Computed values

rutile TiO₂ with 1 Sc_Ti and 1 Li_i per 16-f.u. cell (configuration: lowest energy found, geometry: stress-free, space group: P1, axes: ideal rutile with a ≤ b, single domain, 0 K, fixed strain) was studied in r²SCAN+rVV10 with PBEsol's Born charges and ε∞ (remark: this method missed its lab check; the rutile cell can't hold a distortion that may lower it; undoped rutile TiO2 comes out much too soft), where its ΔD/(ε0 ΔE) along c between E = ±1 MV/cm equals 190, its dielectric polarization induced by a c-axis bias of 1 MV/cm of the stiffer polarity equals 15.72 μC/cm², its electrostatic energy density stored under a c-axis field of 1 MV/cm in the stiffer sense equals 7.47 J/cm³, its field-induced polarization at 1 MV/cm along c (softer field polarity) equals 17.73 μC/cm² and its stored energy density W at E = 1 MV/cm (E ∥ c, softer sense) equals 8.77 J/cm³.
a perovskite CaTiO₃/CaZrO₃ (110) superlattice (1/1 stacking of cation planes, stress-free, space group P21/c, pseudocubic axes a ≤ b, single domain, 0 K, fixed strain) was studied in r²SCAN+rVV10 with PBEsol's Born charges and ε∞ (remark: this method missed its lab check; r2SCAN+rVV10 overestimates undoped CaTiO3's permittivity), where its out-of-plane εr between E = ±1 MV/cm equals 36.7, its field-induced out-of-plane polarization at 1 MV/cm equals 3.16 μC/cm² and its stored energy density at an out-of-plane field of 1 MV/cm equals 1.58 J/cm³.